Calculated properties

methyl-terminated amorphous SiO2 with residual OH (2.8 Si-CH3 and 1.4 OH per nm²), a model of SiOCH, reaction O-H* + SiHCl3 → O-SiHCl2* + HCl, 1.45 nm² supercell, gas pressure 10 Pa | transition-state theory on r²SCAN+rVV10 (remark: this method missed its lab check on sticking probabilities; a higher saddle may lie on the way; one patch of a glass that a learned potential made; the slab may have a lower form) | activation energy for reaction out of the adsorbed state from the Arrhenius equation at 250 °C: 0.87 eV | log10(ν / s⁻¹) of the reaction out of the adsorbed state at 250 °C: 11.2 | log10(k/s⁻¹) from the adsorbed state at 250 °C: 2.9 | log10 of the rate constant of the reverse reaction in s⁻¹ at 250 °C: 0.0 | decadic logarithm of the reaction probability per incident molecule at 250 °C: -9.3